Simulation summary

A Te_{Si}-S_{Si} pair in c-silicon (overall spin moment 0 μB when the defect charge is +2, 1 μB when it is +1) was studied in HISS (remark: such barriers missed their lab check, and real ones can be far lower), where its Marcus capture barrier (electron capture at charge +2) equals 1.00 eV. Within HISS, Ga on Al's site next to interstitial H in alpha-Al2O3 [R-3c] (net spin 0 μB at charge -1 and 1 μB at charge -2) (remark: from an extrapolated curve; such barriers missed their lab check, and real ones can be far lower) is found to have a Marcus capture barrier (electron capture at charge -1) of 0.13 eV.